Calculated properties

Mg diffusion along the Σ5 (001) twist grain boundary in fcc Cu | RPBE (remark: the same calculation in r2SCAN missed its lab check; may depend on the cell's width) | Q = E<sub>f</sub> + E<sub>m</sub> along [310] (E<sub>f</sub> = 0 if no defect must form) 0.72 eV | Q = E<sub>f</sub> + E<sub>m</sub> along [-130] (E<sub>f</sub> = 0 if no defect must form) 0.91 eV | activation energy in the easiest direction minus the bulk value -0.82 eV | effective boundary activation energy with segregation, Q<sub>gb</sub> + E<sub>seg</sub>, minus the bulk activation energy (lowest-Q direction) -1.23 eV
InAlP2 (P-4m2) with Sn on 12.5% of the In sites (1.4×10²¹ cm⁻³), ordered alloy, periodic array of neutral dopants, at the undoped r2SCAN lattice, site symmetry -42m | r²SCAN (remark: not checked against measurements) | average first-shell distance around tin 2.579 Å | Sn offset from the regular lattice position 0.00 Å | average bond length of the replaced host atom before doping 2.538 Å
gaseous Mn(OH)(hfac)⁺, quintet, cation of: (hexafluoroacetylacetonato)(hydroxo)manganese | ωB97X-D3(BJ) | Mn Hirshfeld charge 0.84 e | q<sub>Hirshfeld</sub>(OH) -0.03 e | Hirshfeld charge of the hexafluoroacetylacetonato ligand 0.19 e | Hirshfeld atomic spin population of manganese 3.79 | Hirshfeld spin on the coordinated OH group 0.09 | Hirshfeld α−β spin population on the hexafluoroacetylacetonato ligand 0.12
amorphous 5:1:3 indium-gallium-zinc oxide, O atom (neighbours Zn at 1.92 Å (which has 4 O), Zn at 2.06 Å (4 O), In at 2.13 Å (5 O), In at 2.37 Å (6 O); 2.03 Å from the defect) at an O vacancy (charge +2; the missing O was bonded to 1 In and 3 Zn; nearest metals Zn at 2.2 Å, In at 2.2 Å, Zn at 2.3 Å, Zn at 2.3 Å and In at 2.8 Å), broadening width 1 eV, energies corrected to reproduce the experimental peak in ZnO | LAK with a full core hole on r2SCAN geometries (remark: not checked against measurements; a learned potential made the glass) | absolute height of the 1st of 4 peaks in the oxygen K-edge absorption spectrum 1.10 Mb | X-ray absorption cross-section σ at the 2nd of 4 O K-edge peaks 0.88 Mb | O K-edge NEXAFS cross section at the 3rd of 4 maxima 0.50 Mb | O K-edge XAS peak cross-section (peak 4 of 4) 0.34 Mb